First-principles data

## single ruthenium adatom on a pseudomorphic aluminum monolayer on ruthenium (0001)
DFT (PBEsol) results
remark: not checked against measurements; the added element's arrangement is assumed
hopping diffusion barrier in the easiest direction: 0.349 eV

## single Ir adatom on Cu(111) with both in-plane lattice constants reduced by 3%
RPBE results
remark: not checked against measurements
hopping diffusion barrier in the easiest direction: 0.103 eV